Calculated properties

Q: What does r2SCAN ΔSCF on r2SCAN+rVV10 geometries give for a Cl atom (bonded to Ta; Cl-Ta 2.32 Å) of intact adsorbed TaCl5 on bare (-111) surface of monoclinic HfO₂ (coverage 0.76 per nm²) (remark: not checked against measurements)?
A: The Cl 2p3/2 binding energy shift with respect to the mean Cl bonded to Ta in the free TaCl₅ molecule (5 atoms) is -2.18 eV, the initial-state part of the Cl 2p3/2 BE shift, referenced to Cl bonded to Ta in gaseous TaCl₅, mean over 5 such atoms is -1.12 eV and the screening-induced part of the Cl 2p3/2 core-level shift relative to the average of 5 Cl atoms bonded to Ta in free TaCl₅ molecules is -1.06 eV.

Q: What does HSE06 ΔSCF on r2SCAN+rVV10 geometries give for a Cl atom (bonded to Si of the surface) of reacted SiH2Cl2 (split into ClH2Si (on Si) and Cl (on Si)) on clean silicon (111) surface with its 2×2 adatom–rest-atom reconstruction (coverage 0.65 per nm²) (remark: not checked against measurements; the real surface's full reconstruction is left out; other products may be lower)?
A: The Cl 2p3/2 binding energy shift relative to Cl bonded to Si in gas-phase SiH₂Cl₂ is -2.74 eV.

Task: estimate the HSE06 ΔSCF on r2SCAN+rVV10 geometries result for a Cl atom (bonded to Hf; one of 4 alike) of intact adsorbed HfCl4 on fluorinated anatase TiO₂(101) surface holding 5.2 bridging and 5.2 terminal F per nm² (coverage 0.86 per nm²) (remark: not checked against measurements).
Answer: Cl 2p3/2 binding energy shift relative to Cl bonded to Hf in gas-phase HfCl₄ -1.64 eV